DFT results

La4Ge2Te (space group I-42d, #122) was studied in r2SCAN, where its main component Vzz of the EFG tensor at La equals -6.71 ×10²¹ V/m², its La quadrupolar asymmetry parameter ηQ equals 0.42, its magnitude of CQ(La) equals 33.4 MHz, its frequency of the uppermost La NQR line equals 7.04 MHz, its main component Vzz of the EFG tensor at Ge equals -5.10 ×10²¹ V/m² and its Ge quadrupolar asymmetry parameter ηQ equals 0.60.